Simulation summary

The initial uptake of bis(2,4-dimethylpentadienyl)ruthenium with no inhibitor on clean Cu(111) vs. methylated amorphous SiO₂ as a proxy for SiOCH, with Si-CH₃ and OH densities of 2.8 and 1.4 nm⁻² (at 10 Pa precursor) was studied in transition-state theory on r²SCAN+rVV10 (no better than guessing on published processes) (remark: this method missed its lab check on sticking probabilities; first steps on ideal surfaces, not a film's selectivity; one patch of a glass that a learned potential made; the limits are for a further step that takes 1 s or no time; the slab may have a lower form; this approach missed its lab check on selectivity; uptake on Cu(111) may be too high; uptake on SiOCH may be too low), where its lower limit of log10 r_uptake(Cu(111)) − log10 r_uptake(SiOCH) at 150 °C equals 7.2 and its upper estimate of log10 of the uptake rate on Cu(111) relative to SiOCH at 150 °C equals 10.8.